Calculated properties

Within LAK ΔSCF on r2SCAN geometries, a Zr atom (bonded to 4 O at 1.93 to 2.14 Å and 2 Pt at 2.78 to 2.93 Å; 2.3 Å into the amorphous ZrO2 from the electrode's outer plane) in a stack of pair of Pt(111) electrodes separated by amorphous ZrO<sub>2</sub> (remark: atoms' shifts narrowly missed their lab check; one small model of the interface; the shift's zero is unsure by a few tenths of an eV) is found to have a Zr 3d core-level shift with respect to the mean binding energy in a-ZrO<sub>2</sub> 3–5.5 Å from the metal of -0.75 eV.

Ge on Zr's site next to N on O's site in monoclinic ZrO2 (P21/c) (charge -1, on the O site with 4 Zr at 2.15 to 2.27 Å, atom: Zr with 6 O at 2.06 to 2.28 Å and 1 N at 2.26 Å, 2.3 Å from the defect) was studied in HSE06 ΔSCF on r2SCAN geometries (remark: such values missed their lab check, which had only other elements), where its ΔE<sub>B</sub>(Zr 3d) relative to the perfect crystal equals -0.65 eV.

C at the O position neighboring C at the O position in ordered Hf<sub>0.5</sub>Zr<sub>0.5</sub>O<sub>2</sub> (No. 7) (polar orthorhombic phase, Hf and Zr in alternate (001) planes, charge 0, on the O site with 2 Hf at 2.12 to 2.24 Å and 2 Zr at 2.15 to 2.26 Å and the O site with 2 Hf at 2.13 to 2.25 Å and 2 Zr at 2.13 to 2.26 Å, atom: Zr with 5 O at 2.05 to 2.28 Å and 2 C at 2.18 to 2.19 Å, 2.2 Å from the defect) was studied in r2SCAN ΔSCF (remark: such values missed their lab check, which had only other elements), where its ΔE<sub>B</sub>(Zr 3d) relative to the perfect crystal equals -1.72 eV, its initial-state Zr 3d binding-energy shift with respect to the pristine crystal equals -1.32 eV and its final-state relaxation contribution to the Zr 3d BE shift from the perfect-lattice value equals -0.40 eV.

Within PBEsol ΔSCF on r2SCAN geometries, a Zr atom (bonded to 7 O at 2.09 to 2.39 Å; 2.3 Å from the defect's centre; 3.1 Å into the monoclinic ZrO2(010) from the electrode's outer plane) at an O vacancy (2.0 Å into the monoclinic ZrO2(010) from the electrode's outer plane) in a stack of monoclinic ZrO2(010) between TiN(001) electrodes with 5.5 more O per nm² (remark: atoms' shifts narrowly missed their lab check; one small model of the interface; includes a wider rearrangement of the stack; atoms move off their sites; the defect has rebonded away from its first site; a final state screened by an electron from the metal, up to 1 eV under the poorly screened one; the shift's zero is unsure by a few tenths of an eV) is found to have a Zr 3d binding energy minus its mean over atoms 3 to 5.5 Å from the metal in monoclinic ZrO<sub>2</sub>(010) without the defect of 0.12 eV, an initial-state component of the Zr 3d CLS vs. the mean line in pristine m-ZrO<sub>2</sub>(010) at 3–5.5 Å from the metal of 0.34 eV and a Zr 3d final-state shift relative to the mean line of defect-free monoclinic ZrO<sub>2</sub>(010) between 3 and 5.5 Å from the metal of -0.22 eV.

Within r2SCAN ΔSCF on HSE06 geometries, a Zr atom (bonded to 6 O at 2.01 to 2.45 Å; 2.2 Å from the defect's centre; 2.8 Å into the amorphous ZrO2 from the interface) at an O vacancy (charge 0; 1.7 Å into the amorphous ZrO2 from the interface) in a stack of amorphous ZrO<sub>2</sub>/amorphous Al<sub>2</sub>O<sub>3</sub> heterostructure (remark: atoms' shifts narrowly missed their lab check; one small model of the interface) is found to have a Zr 3d binding energy shift relative to the average inside the defect-free amorphous ZrO<sub>2</sub> of -0.45 eV.

A Zr atom (bonded to 6 O at 1.97 to 2.82 Å; 5.2 Å into the amorphous ZrO2 from the interface) in a stack of amorphous ZrO<sub>2</sub>/amorphous SiO<sub>2</sub> heterostructure was studied in r2SCAN ΔSCF on HSE06 geometries (remark: atoms' shifts narrowly missed their lab check; one small model of the interface), where its zirconium 3d binding energy minus its average over the interior of the amorphous ZrO<sub>2</sub> layer equals -0.29 eV.

Within PBEsol ΔSCF on HSE06 geometries, a Zr atom (bonded to 7 O at 2.04 to 2.36 Å; 0.3 Å into the amorphous Hf0.5Zr0.5O2 from the interface) in a stack of amorphous Hf0.5Zr0.5O2 on amorphous SiO2 (remark: atoms' shifts narrowly missed their lab check; one small model of the interface) is found to have a zirconium 3d binding energy minus its average over the interior of the amorphous Hf<sub>0.5</sub>Zr<sub>0.5</sub>O<sub>2</sub> layer of 0.77 eV, a Zr 3d BE shift due to initial-state effects, relative to the average BE inside the a-Hf<sub>0.5</sub>Zr<sub>0.5</sub>O<sub>2</sub> layer of 0.63 eV and a final-state contribution to the Zr 3d core-level shift relative to the mean line inside the amorphous Hf<sub>0.5</sub>Zr<sub>0.5</sub>O<sub>2</sub> of 0.14 eV.

A Zr atom (bonded to 6 O at 2.02 to 2.45 Å; 4.8 Å into the amorphous ZrO2 from the SiO2/ZrO2 interface nearest the channel's upper face) in a stack of Si(001)/SiO<sub>2</sub>/ZrO<sub>2</sub> stack was studied in r2SCAN ΔSCF on HSE06 geometries (remark: atoms' shifts narrowly missed their lab check; one small model of the interface; a final state kept from drawing electrons into an empty level), where its zirconium 3d binding energy minus its average over the interior of the amorphous ZrO<sub>2</sub> layer equals 0.18 eV.

Within r2SCAN ΔSCF, B on Si's site next to Zr on Si's site in alpha-quartz SiO2 (P3221) (charge -1, atom: Zr with 4 O at 1.89 to 1.97 Å, part of the defect) (remark: such values missed their lab check, which had only other elements) is found to have a Zr 3d core-level binding energy shift relative to substitutional Zr on the Si site in charge state 0 of -1.19 eV, an initial-state Zr 3d binding-energy shift with respect to the Zr_Si defect with charge 0 of -1.15 eV and a final-state screening term in ΔE<sub>B</sub>(Zr 3d) relative to Zr_Si(q = 0) of -0.04 eV.

Within HSE06 ΔSCF on r2SCAN geometries, Zr at the Hf position neighboring the O self-interstitial in monoclinic HfO<sub>2</sub> (charge +2, atom: Zr with 7 O at 2.05 to 2.41 Å, part of the defect) (remark: such values missed their lab check, which had only other elements) is found to have a Zr 3d core-level binding energy shift relative to substitutional Zr on the Hf site in charge state 0 of 0.63 eV.